Simulation summary

Calculations on H2* dissociation to 2 H* on Ru(10-15) + 1.8 dmbd/nm² (1.69 nm² cell, dmbd: 2,3-dimethylbutadiene) with r2SCAN+rVV10//rev-vdW-DF2 (remark: the same calculation in rev-vdW-DF2 missed its lab check on clean surfaces' barriers; no saddle was found on the path; the clean surface's cell may differ in width) yield an energy of the proposed path's top less that on the clean surface, both relative to the gas of -0.01 eV.